Calculations on blue gold (AuIn2) with WC yield a DOS within ~0.2 eV of EF of 0.345 states/eV per atom and a mean Fermi velocity ⟨vF⟩ of 11.57 10⁵ m/s.
Calculations on the Yb-Ag-Au-In compound Yb2AgAuIn4 [Amm2] (under uniaxial strain of +3% in the [010] direction) with SCAN yield a DOS within ~0.2 eV of EF of 0.310 states/eV per atom.